Computed values

layered hexagonal phase of AlN containing zinc at 8.33% and titanium at 8.33% of the cation sites, constrained to stay flat, ε_xx = ε_yy = +2% referred to the wurtzite phase's (0001) plane, one SQS realization, Al40Zn4Ti4N48 by HSE06 on r2SCAN+rVV10 geometries (remark: this method missed its lab check) => calculated energy band gap (counting any defect levels) 2.4 eV
Ca+Ge co-substituted rocksalt GaN (cation-site fractions: 25% Ca, 25% Ge), fully relaxed, single Ga24Ca12Ge12N48 SQS by HSE06 on r2SCAN+rVV10 geometries (remark: this method missed its lab check) => calculated energy band gap (counting any defect levels) 2.3 eV
16-formula-unit anatase TiO2 cell containing 1 substitutional La_Ti and 1 interstitial Li_i, most stable configuration found, fully relaxed cell, P1 symmetry by DD-PBE0 on r2SCAN+rVV10 geometries (remark: not checked against measurements) => calculated energy band gap 3.5 eV
AbC AcB-stacked ZrSSe on HfSe2, with ZrSSe ordered Se-Zr-S from the bottom, anion positions in capital letters, lowest plane first, strained to remove the lattice mismatch by optB86b-vdW (remark: not checked against measurements) => calculated energy band gap 0.2 eV
ferroelectric orthorhombic (Pca2_1) Hf0.5Zr0.5O2 with 3.12% uncompensated oxygen vacancies (per O site), (111) thin film under +2% biaxial strain, one quasirandom Hf16Zr16O62 supercell by DFT-LDA (remark: not checked against measurements) => calculated energy band gap (counting any defect levels) 1.3 eV
P42/nmc-phase HfO2 with 3.12% Sr cation substitution, charge-compensated by vacancies on 1.56% of O sites, plus uncompensated vacancies on another 3.12% of O sites, fully relaxed, single Hf31SrO61 SQS by HSE06 on r2SCAN+rVV10 geometries (remark: not checked against measurements; the tetragonal cell is distorted, and is tetragonal only on average) => calculated energy band gap (counting any defect levels) 1.8 eV
Ca/Nb co-doped zinc-blende GaN (8.33% Ca and 4.17% Nb, as fractions of cation sites), fully relaxed, single Ga42Ca4Nb2N48 SQS by DFT-LDA (remark: the same calculation in HSE06 missed its lab check) => calculated energy band gap (counting any defect levels) 1.2 eV
antipolar orthorhombic (Pbca) ZrO2 co-doped with 6.25 cat.% Sr and 12.5 cat.% Ta, fully relaxed, single Zr26Ta4Sr2O64 SQS by DFT (PBEsol) (remark: not checked against measurements) => calculated energy band gap (counting any defect levels) 3.1 eV
AP-stacked heterobilayer of GaSe-structured AlSe over HfSe2 with the AbC BaaB stacking sequence, anion positions in capital letters, lowest plane first, strained to remove the lattice mismatch by HSE06 on r2SCAN+rVV10 geometries (remark: not checked against measurements) => calculated energy band gap 1.3 eV
polar orthorhombic (Pca21) Hf0.5Zr0.5O2, clamped to the polar phase's (101) plane at +1% biaxial strain, in its own lowest orientation, one quasi-random Hf16Zr16O64 cell by DFT (PBEsol) (remark: not checked against measurements) => calculated energy band gap 4.0 eV
wurtzite GaN with 8.33% Ca and 8.33% Zr on the cation sublattice, (0001) film, 0% biaxial strain, one Ga40Ca4Zr4N48 SQS, lowest-barrier unconstrained switching path found, 48 f.u. by HSE06 on r2SCAN+rVV10 geometries => calculated energy band gap (at the transition state) 2.9 eV
antipolar orthorhombic (Pbca) ZrO2 with Sc on 6.25% of the cation sites and Mo on 3.12% of the cation sites, stress-free, one quasi-random Zr29Sc2MoO64 cell by HSE06 on r2SCAN+rVV10 geometries (remark: not checked against measurements) => calculated energy band gap (counting any defect levels) 3.3 eV
monoclinic (P21/c) ZrO2 with Y on 6.25% of the cation sites and W on 3.12% of the cation sites, stress-free, one quasi-random Zr29Y2WO64 cell by HSE06 hybrid DFT (remark: not checked against measurements) => calculated energy band gap (counting any defect levels) 4.0 eV
antipolar orthorhombic (Pbca) HfO2 with Ti on 12.5% of the cation sites, clamped to the polar phase's (111) plane at +2% biaxial strain, in its own lowest orientation, one quasi-random Hf28Ti4O64 cell by HSE06 on r2SCAN+rVV10 geometries (remark: not checked against measurements) => calculated energy band gap (counting any defect levels) 4.5 eV
wurtzite AlN with 8.33% In and 8.33% Gd on the cation sublattice, fully relaxed, single Al40In4Gd4N48 SQS by HSE06 on r2SCAN+rVV10 geometries (remark: this method missed its lab check; 4f levels left out) => calculated energy band gap (counting any defect levels) 4.2 eV
t-Hf0.5Zr0.5O2:K (P42/nmc) with 6.25% K on the cation sublattice and 4.69% charge-compensating V_O on the O sublattice, fully relaxed, single Hf15Zr15K2O61 SQS by HSE06 on r2SCAN+rVV10 geometries (remark: not checked against measurements; the tetragonal cell is distorted, and is tetragonal only on average) => calculated energy band gap (counting any defect levels) 5.7 eV
monolayer SnSSe on monolayer SnS2, Se-Sn-S from the bottom, in AbC BcA stacking, anion positions in capital letters, lowest plane first, strained to remove the lattice mismatch by rev-vdW-DF2 with spin-orbit coupling (remark: not checked against measurements) => calculated energy band gap 0.3 eV
parallel-oriented AlSe-on-ZrS2 heterobilayer (GaSe-type AlSe), AbC-BccB, anion positions in capital letters, lowest plane first, strained to remove the lattice mismatch by HSE06 on r2SCAN+rVV10 geometries (remark: not checked against measurements) => calculated energy band gap 1.3 eV
Gd-substituted Pbca HfO2 (antipolar orthorhombic), Gd/(all cations) = 6.25%, compensating O vacancy site fraction = 1.56%, polar-phase (001) in-plane lattice, ε_∥ = -2%, this phase in its lowest-energy epitaxial orientation, single quasirandom Hf30Gd2O63 supercell by HSE06 on r2SCAN+rVV10 geometries (remark: not checked against measurements; 4f levels left out) => calculated energy band gap (counting any defect levels) 5.5 eV
α-In2Se3-type monolayer of GaInTe3 (Te-Ga-Te-In-Te from the bottom), relaxation started from the polar configuration with the tetrahedral metal site below the octahedral one by r2SCAN meta-GGA (remark: not checked against measurements) => calculated energy band gap 0.5 eV
wurtzite GaN with 8.33% Mg and 8.33% Ti on the cation sublattice, (0001) epitaxial film, biaxial strain of -2%, alloy modelled by one Ga40Mg4Ti4N48 SQS, spatially uniform P reversal passing through hexagonal BN-like layers by HSE06 on r2SCAN+rVV10 geometries => calculated energy band gap (at the transition state) 3.2 eV
La- and Ta-codoped o-Hf0.5Zr0.5O2 (Pca2₁), La at 6.25% and Ta at 6.25% of the cation sublattice, (001) film, +2% biaxial strain, one Hf14Zr14La2Ta2O64 SQS, lowest-barrier unconstrained switching path found, 32 f.u. by HSE06 on r2SCAN+rVV10 geometries => calculated energy band gap (at the transition state) 5.4 eV
ZrSSe-on-PtSe2 bilayer, AbC AbC stacked, with the ZrSSe layer ordered S-Zr-Se upward, anion positions in capital letters, lowest plane first, strained to remove the lattice mismatch by HSE06 on r2SCAN+rVV10 geometries (remark: not checked against measurements) => calculated energy band gap 1.1 eV
polar orthorhombic Hf0.5Zr0.5O2 (space group 29) with cation-site Ba at 3.12% and compensating O vacancies on 1.56% of the O sublattice, (111) thin film under +2% biaxial strain, one quasirandom Zr16Hf15BaO63 supercell by DFT (PBEsol) (remark: not checked against measurements) => calculated energy band gap (counting any defect levels) 3.8 eV